Simulation summary

amorphous Ga-Zn oxide (Ga:Zn = 2:1), Ga atom (with a share of the trapped electrons; neighbours O at 1.86, 1.95 and 2.01 Å; nearest metal Zn at 2.42 Å; 1.7 Å from the defect) at an O vacancy with one H 2.3 Å away (charge -1; as H on metal; the missing O was bonded to 2 Ga and 1 Zn; the metals nearest to the vacant site are Zn at 1.2 Å, Ga at 1.7 Å, Ga at 2.5 Å, Ga at 3.0 Å and Ga at 3.1 Å) | LAK ΔSCF on r2SCAN geometries (remark: not checked against measurements; a learned potential made the glass; metals trap two of the electrons; without the cell's charged background, about 0.2 eV higher per unit of positive charge) | gallium 2p core-level binding energy minus its mean value in the film without defects: -0.64 eV
non-crystalline In-Ga oxide of metal composition In:Ga = 1:5, Ga atom (neighbours O at 1.86, 1.88 and 1.92 Å; H at 1.54 Å; nearest metal Ga at 3.16 Å; 1.54 Å from the defect) at an O vacancy holding one H (charge -1; as H on metal; the missing O was bonded to 1 In and 2 Ga; nearest metals Ga at 1.7 Å, In at 1.9 Å, Ga at 2.1 Å, Ga at 3.1 Å and Ga at 3.6 Å) | r2SCAN ΔSCF (remark: not checked against measurements; a learned potential made the glass; metals trap two of the electrons, and in HSE06 such forms are almost never as stable as charge +1; without the cell's charged background, about 0.2 eV higher per unit of positive charge) | gallium 2p core-level binding energy minus its mean value in the film without defects: -0.24 eV